hexagonal HfCo3B2 [P6/mmm]
functional: DFT-r2SCAN
DOS at EF: 0.33 per eV per atom

monoclinic PdCuAu4 [C2/m]
functional: DFT-r2SCAN
DOS at EF: 0.27 per eV per atom

Y8CoAu2 [C2/m]
functional: DFT-r2SCAN
DOS at EF: 0.68 per eV per atom

monoclinic La3RhSi3 [C2/m]
functional: DFT-r2SCAN
DOS at EF: 0.45 per eV per atom